Simulation summary

Y₆RhO₁₂ (R-3, no. 148) / r2SCAN meta-GGA / C15: 5.0 GPa